Simulation summary

Formula; Symmetry; Case; Theory; Remark; Quadrupole coupling eQVzz/h of ⁷³Ge [MHz]; Net spin on the atom (in its Voronoi cell) [electrons]
α-quartz germania; P3₁21, no. 152; complex of N substituting for O and N substituting for O, charge -1, spin 1/2, about C1 symmetry, nucleus: Ge with 3 O at 1.74 to 1.77 Å and 1 N at 1.81 Å, 1.81 Å from the atom with the most spin; r2SCAN on HSE06 geometries; this charge is never the stable one; 29.9; -0.005